Simulation summary

When a Cl atom (bonded to Nb) of intact adsorbed NbCl5 on adsorbate-free Ir(111) (adsorption density 0.98 nm⁻²) is calculated with PBEsol ΔSCF on r2SCAN+rVV10 geometries (remark: not checked against measurements; a charge-transfer final state, so the main line may lie higher), the ΔEB(Cl 2p3/2) + Φ(adsorbate-free surface), relative to the average over 5 Cl bonded to Nb in gaseous NbCl₅ is -2.42 eV.
We ran r2SCAN ΔSCF on r2SCAN+rVV10 geometries on a Cl atom (bonded to 3 Ta of the surface; one of 4 alike) of reacted MoCl5 (split into Mo (on Ta) and 5 × Cl (on Ta)) on adsorbate-free Ta(110) (adsorption density 0.81 nm⁻²) (remark: not checked against measurements; other products may be lower) and found that its Cl 2p3/2 binding energy shift relative to Cl bonded to H in gas-phase HCl (work function of the adsorbate-free surface added) is -2.91 eV, its Cl 2p3/2 BE shift, initial-state part (adsorbate-free surface WF added, reference: Cl bonded to H in gas-phase HCl) is 1.33 eV and its electronic relaxation part of the work-function-corrected chlorine 2p3/2 XPS shift vs. Cl attached to H in HCl vapour (Φ of the adsorbate-free surface added) is -4.24 eV.
When a Cl atom (bonded to Mo; one of 2 alike) of intact adsorbed MoO2Cl2 on (101̄0) surface of AlN with one OH group bound to each outermost aluminum atom and one hydrogen atom to each outermost nitrogen atom (adsorption density 1.08 nm⁻²) is calculated with r2SCAN ΔSCF on r2SCAN+rVV10 geometries (remark: not checked against measurements; the surface is metastable, as it has a lower form), the ΔBE(Cl 2p3/2) vs. Cl bonded to Mo in MoO₂Cl₂(g) is -3.07 eV, the ΔBE_initial(Cl 2p3/2) vs. Cl bonded to Mo in MoO₂Cl₂(g) is -1.95 eV and the final-state relaxation contribution to the Cl 2p3/2 chemical shift from chlorine bonded to molybdenum in the free MoO₂Cl₂ molecule is -1.12 eV.
When a Cl atom (bonded to Ti; one of 2 alike) of intact adsorbed TiCl4 on bare monoclinic-phase HfO₂ (001) substrate (adsorption density 0.95 nm⁻²) is calculated with r2SCAN ΔSCF on r2SCAN+rVV10 geometries (remark: not checked against measurements; the surface is metastable, as it has a lower form; at best metastable, as a reacted form is lower), the ΔBE(Cl 2p3/2) vs. Cl bonded to Ti in TiCl₄(g) is -1.57 eV, the ΔBE_initial(Cl 2p3/2) vs. Cl bonded to Ti in TiCl₄(g) is -0.41 eV and the final-state relaxation contribution to the Cl 2p3/2 chemical shift from chlorine bonded to titanium in the free TiCl₄ molecule is -1.16 eV.
When a Cl atom (bonded to Si, and to Ru of the surface) of intact adsorbed SiMeCl3 on Ru(0001) with a quarter monolayer of atomic oxygen adsorbed at hcp hollows in a (2×2) arrangement (adsorption density 0.99 nm⁻²) is calculated with PBEsol ΔSCF on r2SCAN+rVV10 geometries (remark: not checked against measurements; at best metastable, as a reacted form is lower), the core-level Cl 2p3/2 binding-energy shift (relative to Cl bonded to Si in gaseous SiMeCl3, after adding the adsorbate-free surface's work function) is -1.04 eV.
We ran PBEsol ΔSCF on r2SCAN+rVV10 geometries on a Cl atom (bonded to Si; 1.9 Å above the adsorbate-free surface's top heavy atom) of intact adsorbed SiCl4 on bare monoclinic-phase ZrO₂ (1̄11) substrate (adsorption density 0.75 nm⁻²) (remark: not checked against measurements; at best metastable, as a reacted form is lower) and found that its ΔBE(Cl 2p3/2) vs. Cl bonded to Si in SiCl₄(g) is -2.62 eV.
When a Cl atom (bonded to Al of the surface; accepting 2 H bonds from O) of reacted SiMe3Cl (split into C3H9Si (on O) and Cl (on Al)) on α-Al₂O₃ with a hydroxylated (11̄02) facet carrying terminal OH at 4.1 nm⁻² and bridged OH at 4.1 nm⁻² (adsorption density 0.82 nm⁻²) is calculated with HSE06 ΔSCF on r2SCAN+rVV10 geometries (remark: not checked against measurements; other products may be lower), the Cl 2p3/2 binding energy shift relative to Cl bonded to Si in gas-phase trimethylchlorosilane is -1.71 eV.
When a Cl atom (in Cl2Si; bonded to Si; one of 2 alike) of reacted SiCl2 (turned into CH3Cl2Si (with CH3 from the slab, on Si)) on α-cristobalite SiO₂(101) surface with 2.4 OSi(CH3)3 and 2.4 OH groups per nm² (adsorption density 0.61 nm⁻²) is calculated with PBEsol ΔSCF on r2SCAN+rVV10 geometries (remark: not checked against measurements; one of several forms of this termination; other products may be lower), the ΔBE(Cl 2p3/2) vs. Cl bonded to Si in SiCl₂(g) is -1.90 eV.
We ran r2SCAN ΔSCF on r2SCAN+rVV10 geometries on a Cl atom (bonded to 4 Cu of the surface) of the adsorbed product of the step SiH2Cl2 → SiH2Cl* + Cl* on bare Cu(100) (coverage 0.99 per nm²) (remark: not checked against measurements; the product may have lower forms) and found that its Cl 2p3/2 binding energy shift relative to Cl bonded to Si in gas-phase SiH₂Cl₂ (work function of the adsorbate-free surface added) is -3.16 eV, its Cl 2p3/2 BE shift, initial-state part (adsorbate-free surface WF added, reference: Cl bonded to Si in gas-phase SiH₂Cl₂) is 0.27 eV and its electronic relaxation part of the work-function-corrected chlorine 2p3/2 XPS shift vs. Cl attached to Si in SiH₂Cl₂ vapour (Φ of the adsorbate-free surface added) is -3.43 eV.
When a Cl atom (bonded to Ti of the surface) of reacted PCl3 (split into Cl2P (on Ti) and Cl (on Ti)) on bare TiN (100) substrate (adsorption density 0.86 nm⁻²) is calculated with RPBE ΔSCF on r2SCAN+rVV10 geometries (remark: not checked against measurements; other products may be lower), the Cl 2p3/2 binding energy shift relative to Cl bonded to P in gas-phase PCl₃ (work function of the adsorbate-free surface added) is -5.67 eV.
We ran r2SCAN ΔSCF on r2SCAN+rVV10 geometries on a Cl atom (in Cl4H5HfN3Ta; bonded to Ta; Cl-Ta 2.40 Å) of the adsorbed product of the step Hf-N-H* + TaCl5 → Hf-N-TaCl4* + HCl (earlier: HfCl4 binds at N-H and loses Cl as HCl, then NH3 replaces the grafted group's Cl with NH2, releasing HCl (three times)) on Si₃N₄(0001) (β phase, NH₂: 6.0 nm⁻², NH: 6.0 nm⁻²) (adsorption density 0.67 nm⁻²) (remark: not checked against measurements; the product may have lower forms) and found that its Cl 2p3/2 CLS relative to gas-phase TaCl₅ (Cl bonded to Ta, averaged over 5 atoms) is -4.72 eV, its initial-state contribution to the Cl 2p3/2 core-level shift relative to Cl bonded to Ta in gaseous TaCl₅, a mean over 5 such atoms is -3.88 eV and its final-state effect on the Cl 2p3/2 BE shift, referenced to Cl bonded to Ta in the gas-phase TaCl₅ molecule (average of 5 such atoms) is -0.84 eV.
When a Cl atom (bonded to In, and to Ni of the surface) of intact adsorbed InCl3 on bare (010) surface of NiSi (space group Pnma, b < a and b < c) (adsorption density 0.89 nm⁻²) is calculated with r2SCAN ΔSCF on r2SCAN+rVV10 geometries (remark: not checked against measurements; the thin slab distorts; the surface is metastable, as it has a lower form; partly dissociated, with a bond stretched by over 18%; at best metastable, as a reacted form is lower), the Cl 2p3/2 binding energy shift relative to Cl bonded to In in gas-phase InCl₃ (work function of the adsorbate-free surface added) is -2.95 eV, the Cl 2p3/2 BE shift, initial-state part (adsorbate-free surface WF added, reference: Cl bonded to In in gas-phase InCl₃) is -0.23 eV and the electronic relaxation part of the work-function-corrected chlorine 2p3/2 XPS shift vs. Cl attached to In in InCl₃ vapour (Φ of the adsorbate-free surface added) is -2.72 eV.
We ran r2SCAN ΔSCF on r2SCAN+rVV10 geometries on a Cl atom (bonded to Si of the surface) of reacted HCl (split into Cl (on Si) and H (on Si)) on clean Si(111)(2×2), adatom–rest-atom model (adsorption density 0.65 nm⁻²) (remark: not checked against measurements; the real surface's full reconstruction is left out; other products may be lower) and found that its ΔBE(Cl 2p3/2) vs. Cl bonded to H in HCl(g) is -3.62 eV, its ΔBE_initial(Cl 2p3/2) vs. Cl bonded to H in HCl(g) is -0.31 eV and its final-state relaxation contribution to the Cl 2p3/2 chemical shift from chlorine bonded to hydrogen in the free HCl molecule is -3.31 eV.
When a Cl atom (bonded to Ti, and to W of the surface; one of 4 alike) of intact adsorbed TiCl4 on bare W(110) (coverage 0.88 per nm²) is calculated with r2SCAN ΔSCF on r2SCAN+rVV10 geometries (remark: not checked against measurements; at best metastable, as a reacted form is lower), the Cl 2p3/2 binding energy shift relative to Cl bonded to Ti in gas-phase TiCl₄ (work function of the adsorbate-free surface added) is -2.34 eV, the Cl 2p3/2 BE shift, initial-state part (adsorbate-free surface WF added, reference: Cl bonded to Ti in gas-phase TiCl₄) is 0.05 eV and the electronic relaxation part of the work-function-corrected chlorine 2p3/2 XPS shift vs. Cl attached to Ti in TiCl₄ vapour (Φ of the adsorbate-free surface added) is -2.39 eV.